Calculated properties

Calculations on a thin (100)-oriented layer of silver nickelate (thickness: approx. 10 Å, indexing: ordered cell) with PBEsol+DMFT yield a long-time d-shell moment in the paramagnet (maximum over sites) of 1.158 μB and a largest equal-time local magnetic moment of any d shell of 1.462 μB.